DFT results

Task: estimate the HSE06 result for a vacancy on the Ga sublattice (V_Ga) in GaLiO6Si2 in C2/c (remark: The perfect crystal gains by a distortion that a defect or a carrier set off in another calculation, so it is probably unstable at 0 K, and these numbers are for the undistorted form).
Answer: (+1/0) thermodynamic transition level above the valence band edge 1.64 eV

Q: What does r²SCAN with HSE06 band edges give for Li on the Ge site (Li_Ge) in GeLi2O3 in Cmc21?
A: The (0/-1) thermodynamic transition level above the valence band edge is 2.99 eV, the (0/-1) thermodynamic transition level below the conduction band edge is 2.68 eV, the (-1/-2) thermodynamic transition level above the valence band edge is 4.09 eV, the (-1/-2) thermodynamic transition level below the conduction band edge is 1.58 eV, the (-2/-3) thermodynamic transition level above the valence band edge is 4.97 eV and the (-2/-3) thermodynamic transition level below the conduction band edge is 0.70 eV.

Task: estimate the r²SCAN with HSE06 band edges result for Mn at the Nb position (Mn_Nb) in Nb2O9Sr4 in P63/m.
Answer: (0/-1) thermodynamic transition level above the valence band edge 1.83 eV, (0/-1) thermodynamic transition level below the conduction band edge 3.58 eV, (-1/-2) thermodynamic transition level above the valence band edge 4.48 eV and (-1/-2) thermodynamic transition level below the conduction band edge 0.94 eV

Q: What does DD-RSH-CAM give for O vacancy in Rh2O3 in Pbcn (site 4c at 0 0.55 0.25)?
A: The (-1/-2) thermodynamic transition level above the valence band edge is 1.91 eV and the (-1/-2) thermodynamic transition level below the conduction band edge is 0.64 eV.

Q: What does r²SCAN+rVV10 with HSE06 band edges give for interstitial Cr (Cr_i) in molybdenite (MoS2) in P63/mmc (remark: further charges may be stable)?
A: The (+2/+1) thermodynamic transition level above the valence band edge is 0.21 eV and the (+2/+1) thermodynamic transition level below the conduction band edge is 1.27 eV.

Q: What does HSE06 give for Sr at the In position (Sr_In) in zincblende AsIn in F-43m?
A: The (0/-1) thermodynamic transition level above the valence band edge is 0.33 eV and the (0/-1) thermodynamic transition level below the conduction band edge is 0.09 eV.

Task: estimate the PBE0 result for a pair made of Si at the Al position and N at the O position (Si_Al–N_O) in rhombohedral AlLaO3.
Answer: (+4/+1) thermodynamic transition level above the valence band edge 1.64 eV and (+1/0) thermodynamic transition level above the valence band edge 2.11 eV

Task: estimate the r²SCAN with HSE06 band edges result for Bi on the Sr site (Bi_Sr) in Bi2O7Sr2 in Imma (Wyck. 4a, frac. coords. 0 0 0).
Answer: (+1/0) thermodynamic transition level above the valence band edge 1.66 eV

Task: estimate the r²SCAN+rVV10 with HSE06 band edges result for Sb at the Se position (Sb_Se) in Mg2P2Se6 in R-3.
Answer: (+1/0) thermodynamic transition level above the valence band edge 0.84 eV

Task: estimate the HSE06 result for Sb at the Ge position (Sb_Ge) in Ag2GeS4Sn in Pmn21.
Answer: (+1/-1) thermodynamic transition level above the valence band edge 1.17 eV and (+1/-1) thermodynamic transition level below the conduction band edge 1.02 eV

Q: What does DD-RSH-CAM give for K at the Ba position (K_Ba) in double perovskite Ba2CaO6Te (remark: further charges may be stable)?
A: The (+1/0) thermodynamic transition level above the valence band edge is 1.36 eV and the (+1/0) thermodynamic transition level below the conduction band edge is 5.53 eV.

Task: estimate the HSE06 result for a vacancy on the O sublattice (V_O) in fergusonite LuO4Ta in C2/c (crystallographic site 8f, atomic coordinates (0.25, 0.47, 0.22)).
Answer: (-1/-2) thermodynamic transition level above the valence band edge 5.56 eV and (-1/-2) thermodynamic transition level below the conduction band edge 0.16 eV

Task: estimate the HSE06 result for interstitial H (H_i) in AgAsCu2S4 in I-42m.
Answer: (+1/-1) thermodynamic transition level above the valence band edge 0.61 eV and (+1/-1) thermodynamic transition level below the conduction band edge 0.59 eV

Task: estimate the r²SCAN with HSE06 band edges result for Cr at the Hf position (Cr_Hf) in Bi2CaHfO6 in R3 (remark: further charges may be stable).
Answer: (-1/-4) thermodynamic transition level above the valence band edge 3.45 eV and (-1/-4) thermodynamic transition level below the conduction band edge 0.84 eV

Task: estimate the r²SCAN with HSE06 band edges result for Ga on the S site (Ga_S) in orthorhombic AgGaS2 (Wyck. 4a, frac. coords. 0.1 0.14 0.61) (remark: further charges may be stable).
Answer: (+3/+1) thermodynamic transition level above the valence band edge 0.56 eV

Task: estimate the DD-RSH-CAM result for Li at the Sr position (Li_Sr) in Ca3O4Sr in Pm-3m (remark: further charges may be stable).
Answer: (+1/0) thermodynamic transition level above the valence band edge 1.66 eV and (+1/0) thermodynamic transition level below the conduction band edge 5.10 eV